## LuYLa2O6 (Pm), ε_biax = +1.6% in the (100) plane, all other strains zero
GGA-PBE results
energy relative to the unstrained structure: 6.969 meV/atom
mean in-plane normal stress in the tension-positive convention: 4.417 GPa